Simulation summary

Crystal, System, Functional, Remark, Result
amorphous SiO2 with 4.1 OH/nm², "reaction Ru(PhEt)(Et-chd) → Ru(PhEt)* + Et-chd (Ru(PhEt)(Et-chd) = (1-ethyl-1,4-cyclohexadiene)(ethylbenzene)ruthenium) at a full inhibitor layer of (dimethylamino)trimethylsilane (bound by SiMe3(NMe2) + H* → SiC3H9* + C2H7N; 2.8 per nm²), in-plane cell area 1.45 nm², pressure of the gas 10 Pa", transition-state theory on optB88-vdW//r²SCAN+rVV10, "not checked against measurements; a higher saddle may lie on the way; crowded by its periodic images; from a constrained structure, not a true saddle; one patch of a glass that a learned potential made; the constraint may raise the top; the slab has a lower form; the top is only rough; with estimated vibrations", Arrhenius E_a of the reaction from the adsorbed state at 250 °C 3.97 eV; log10 of the forward rate constant from the adsorbed state (s⁻¹) at 250 °C -25.1
"amorphous Si3N4 film surface with NH2 and NH site densities of 4.3 and 4.3 nm⁻², respectively", "reaction N-H* + MoCl5 → N-MoCl4* + HCl at a full inhibitor layer of benzoic acid (bound by PhCOOH + NH2* → C7H5O2* + NH3; 4.3 per nm²), in-plane cell area 1.16 nm², pressure of the gas 10 Pa", transition-state theory on r²SCAN+rVV10, not checked against measurements; a higher saddle may lie on the way; an unconfirmed saddle; its edge-sharing tetrahedra may be unusually reactive; one patch of a glass that a learned potential made; the slab has a lower form; with estimated vibrations, Arrhenius E_a of the reaction from the adsorbed state at 400 °C 2.38 eV; log10 of the pre-exponential factor for the reaction from the adsorbed state in s⁻¹ at 400 °C 10.7; log10 of the forward rate constant from the adsorbed state (s⁻¹) at 400 °C -7.1; log10 of the fraction of impinging molecules that react at 400 °C -19.8
amorphous Al2O3 with 7.2 OH/nm², "reaction OctPO3H2 → C8H18O3P* + H* (by O-H scission; OctPO3H2 = octylphosphonic acid), in-plane cell area 2.22 nm², pressure of the gas 10 Pa", transition-state theory on ωB97M-V//r²SCAN+rVV10, r2SCAN+rVV10 missed its lab check on sticking probabilities; includes a surface proton's move; one patch of a glass that a learned potential made; other bonds change too; the slab has a lower form, "Arrhenius E_a of the reaction from the adsorbed state at 250 °C 0.63 eV; log10 of the forward rate constant from the adsorbed state (s⁻¹) at 250 °C 6.9; log10 of the forward rate per site in s⁻¹ at 250 °C, ignoring the reverse reaction 4.2"
clean W(110), "reaction Mo(CO)6 → Mo(CO)5* + CO* at a full inhibitor layer of 1-hexyne (bound by BuCCH → C6H9* + ½ H2; 5.4 per nm²), less one molecule per cell,, in-plane cell area 1.48 nm², pressure of the gas 10 Pa", transition-state theory on optB88-vdW//r²SCAN+rVV10, "not checked against measurements; a structure isn't fully relaxed; an upper limit; from a constrained structure, not a true saddle; its electronic state is in doubt; other bonds change too; the top may be a constrained point on the way into the layer; the true top may be higher; with estimated vibrations", Arrhenius E_a of the reaction from the adsorbed state at 250 °C 2.30 eV; log10 of the forward rate constant from the adsorbed state (s⁻¹) at 250 °C -12.1
amorphous HfO2 with 6.7 OH/nm², "reaction [C5HF6O2]* + HfCp(NMe2)3 → NMe2* + [C5HF6O2]Hf(C5H5)(NMe2)2* (HfCp(NMe2)3 = (cyclopentadienyl)tris(dimethylamido)hafnium) at a full inhibitor layer of hexafluoroacetylacetone (enol) (bound by Hhfac + OH* → C5HO2F6* + H2O; 2.5 per nm²), in-plane cell area 1.19 nm², pressure of the gas 10 Pa", transition-state theory on rev-vdW-DF2//r²SCAN+rVV10, "not checked against measurements; from a constrained structure, not a true saddle; one patch of a glass that a learned potential made; with estimated vibrations", Arrhenius E_a of the reaction from the adsorbed state at 250 °C 4.37 eV; log10 of the forward rate constant from the adsorbed state (s⁻¹) at 250 °C -34.0; log10 of the fraction of impinging molecules that react at 250 °C -48.3